Calculated properties

non-crystalline InGaZnO4, O atom (bonded to 1 In, 1 Ga and 2 Zn; 2.86 Å from the defect) at an O vacancy holding one H (charge +1; as H on metal; the missing O was bonded to 1 In, 1 Ga and 2 Zn; nearest metals Ga at 2.0 Å, Zn at 2.2 Å, Zn at 2.4 Å, In at 3.0 Å and Ga at 3.1 Å)
functional: LAK on r²SCAN geometries
remark: such values missed their lab check; a learned potential made the glass
¹⁷O QCC (C_Q): 2.85 MHz